Computed values

formula, symmetry, system, method, remark, result
wurtzite boron phosphide, -, "Br at the P position, Br doping level: 4.17%", r2SCAN+D3(BJ), doubtful, cell spin magnetic moment 0.148 Bohr magnetons; maximum site-projected spin moment 0.019 Bohr magnetons
CoCuIn2, P4/mmm, "neutral vacancy on the Co sublattice, 32 atoms/cell", r2SCAN+rVV10, doubtful, cell spin magnetic moment 0.830 Bohr magnetons
Ba2TiSnO6, Fm-3m, "neutral Ti interstitial, 40-atom cell", PBEsol+U, -, cell spin magnetic moment 2 Bohr magnetons; maximum site-projected spin moment 1.032 Bohr magnetons
Ba2La2NiO12Te2, R-3, "neutral vacancy on the La sublattice, 38 atoms/cell", PBEsol, "doubtful: the moment doesn't fit the electron count, so bands are partly filled on this k-mesh", cell spin magnetic moment 5.705 Bohr magnetons; maximum site-projected spin moment 1.827 Bohr magnetons
Cr3GaSe8Ti, R3m, "neutral Se self-interstitial, 26 atoms/cell", r2SCAN, -, cell spin magnetic moment 17.98 Bohr magnetons; maximum site-projected spin moment 3.015 Bohr magnetons
GST124, R3m, "Fe at the Sb position (site 2 of 2), 1 out of 8", PBEsol+SOC, "doubtful: the moment doesn't fit the electron count, so bands are partly filled on this k-mesh", cell spin magnetic moment 4.255 Bohr magnetons; maximum site-projected spin moment 3.182 Bohr magnetons; largest magnitude of the atomic orbital moment μ_L 0.210 Bohr magnetons
MgO5ScTa, Amm2, "N at the O position (site 2 of 6), 1 out of 30", r2SCAN, -, cell spin magnetic moment 1 Bohr magnetons; maximum site-projected spin moment 0.625 Bohr magnetons
AlB2LuO6, R-3, "Zn at the Al position, 1 out of 4", PBEsol, -, cell spin magnetic moment 1 Bohr magnetons; maximum site-projected spin moment 0.114 Bohr magnetons
Al2As7GaIn4, Cm, "neutral vacancy on the As sublattice (site 4 of 7), 42 atoms/cell", r2SCAN, doubtful, cell spin magnetic moment 0.249 Bohr magnetons; maximum site-projected spin moment 0.032 Bohr magnetons
pyrite-type MgSe2, Pa-3, "Br at the Se position, 1 out of 16", rSCAN, -, cell spin magnetic moment 1 Bohr magnetons; maximum site-projected spin moment 0.454 Bohr magnetons
ordered In0.5Ga0.5Se, Pmma, "Pb at the In position, 1 out of 8", rVV10, doubtful, cell spin magnetic moment 0.333 Bohr magnetons; maximum site-projected spin moment 0.040 Bohr magnetons
Co7Fe5, P3m1, "Mn at the Co position (site 7 of 7), Mn doping level: 14.3%", HISS, -, cell spin magnetic moment 30.36 Bohr magnetons; maximum site-projected spin moment 4.018 Bohr magnetons